Computed values

[r²SCAN+rVV10] Ag4Al3 (space group R-3m), (11-20) surface plane, film thickness 7.2 Å: calculated bandgap = 0.00 eV
[r²SCAN] ordered Al0.5Ga0.5N (space group P3m1), (11-20) surface plane, film thickness 6.3 Å: calculated bandgap = 2.66 eV
[TM] Sc3Zr (space group P63/mmc): calculated bandgap = 0.00 eV
[HSE06] MoWVReTe8 (space group Cm): calculated bandgap = 0.91 eV
[HSE06] Al12Si (space group Im-3), (001) surface plane, film thickness 3.8 Å: calculated bandgap = 0.00 eV
[r²SCAN] AgNiO2 (silver nickel oxide), (001) slab, slab thickness of about 7 Å, indexed in the ordered cell, Ag atoms nearest the surface replaced with Au: calculated bandgap = 0.00 eV
[HSEsol+SOC] Y2Sc2BiTe3 (space group Cmmm): calculated bandgap = 0.00 eV
[HSE06] PdAg3 (space group P6_3/mmc): calculated bandgap = 0.00 eV
[PBEsol] Mo3CP (space group Cmcm): calculated bandgap = 0.00 eV
[HSE06+D3(BJ)] As (arsenic) (space group P-3m1), 2D form, 4L: calculated bandgap = 0.62 eV; vs experimental value: bulk As (amorphous): band gap 1.18 eV (300 K)
[HSEsol] MoCo5 (space group P-62m), (10-10) surface plane, film thickness 15.1 Å: calculated bandgap = 0.00 eV
[HSE06] ordered Sn0.6Ge0.4 (space group R3m): calculated bandgap = 0.00 eV